First-principles data

When neutral antisite Au on the Sb sublattice (Au_{Sb}) in Au1 C2 Sb1 Ti4 in No. 187 (32-atom cell) is calculated with HSE06, the density of electronic states g(E) within roughly 0.4 eV on either side of the Fermi level is 0.452 states/eV per atom.
We ran TM on ordered Sn₀.₁₂₅Si₀.₈₇₅ in No. 11 and found that its density of electronic states g(E) within roughly 0.4 eV on either side of the Fermi level is 0.128 states/eV per atom.
We ran MN12-SX on HfNi2Si2 in I4/mmm and found that its density of electronic states g(E) within roughly 0.4 eV on either side of the Fermi level is 0.368 states/eV per atom.
When Se replacing S (Se_{S}) (site 3 of 7) in Hf2 S7 Te1 Zr2 in No. 6 (1 in 14) is calculated with rVV10, the density of electronic states g(E) within roughly 0.4 eV on either side of the Fermi level is 0.174 states/eV per atom.
We ran optB88-vdW on Hf substituting for Sc in Sc2PBi in R-3m (1 in 14) and found that its density of electronic states g(E) within roughly 0.4 eV on either side of the Fermi level is 0.408 states/eV per atom.
When Al2 Co1 Cu1 in No. 225 is calculated with BEEF-vdW, the density of electronic states g(E) within roughly 0.4 eV on either side of the Fermi level is 0.522 states/eV per atom.
We ran r2SCAN on C7 Nb2 Ta5 in No. 166 and found that its density of electronic states g(E) within roughly 0.4 eV on either side of the Fermi level is 0.311 states/eV per atom.
We ran PBEsol on Co1 Ir1 Ti4 in No. 123 and found that its density of electronic states g(E) within roughly 0.4 eV on either side of the Fermi level is 0.780 states/eV per atom and its spin polarization ratio near the Fermi energy is -0.11 %.
We ran LDA on Ru substituting for Pt in A15 Nb3Pt in Pm-3n (25% Ru) and found that its density of electronic states g(E) within roughly 0.4 eV on either side of the Fermi level is 0.975 states/eV per atom.
We ran r2SCAN on Hf3ZrPd4Cu4In4 in P-43m and found that its density of electronic states g(E) within roughly 0.4 eV on either side of the Fermi level is 0.386 states/eV per atom and its mixing energy relative to ZrPdCuIn and HfPdCuIn in the F4̄3m structure is -0.520 meV per atom.
We ran r2SCAN on As replacing Ir (As_{Ir}) in Cu3Au-type VIr₃ (16.7% As) and found that its density of electronic states g(E) within roughly 0.4 eV on either side of the Fermi level is 0.649 states/eV per atom, its spin polarization ratio near the Fermi energy is 45.64 %, its total spin moment per cell is 1.838 Bohr magnetons and its largest on-site spin moment is 0.998 Bohr magnetons.
When a neutral O interstitial in RhBi2 in P-1 (24-atom cell) is calculated with PBEsol, the density of electronic states g(E) within roughly 0.4 eV on either side of the Fermi level is 0.429 states/eV per atom.